r2SCAN+rVV10 run on Fm-3m Mg2Ge(110) on Fd-3m Si(110), fit 4 finished: work of separation = 1.92 J/m², minimum distance across the interface d_min = 2.45 Å, interface dipole = -1.13 eV
r2SCAN+rVV10 with HSE06 band edges run on ScAl₃(110) (Pm-3m)/Ge₃N₄(10-10) (P31c) Schottky contact (remark: this method failed a lab check: a barrier's change between two metals on one substrate) finished: Φ_Bn = 1.12 eV, Φ_Bp = 2.71 eV